Calculated properties

Compound  Symmetry  System  Theory  Binding energy Eb of one inserted O atom [eV]  Volume change on inserting one O atom [Å^3]  net spin moment change of the simulation cell after inserting one oxygen atom [μ_B]
Sc2NiAl8  P4/mmm  interstitial O  r²SCAN  3.25  9.9  0.00
C3 N2 Zr8  C2/m, No. 12  oxygen in an interstitial position  r²SCAN  6.03  -3.8  0.00
Ti4GeSi3  P21/m  interstitial O  r²SCAN  1.66  9.9  0.00
Co28Al  I-43m  interstitial O  r²SCAN  0.61  9.1  0.47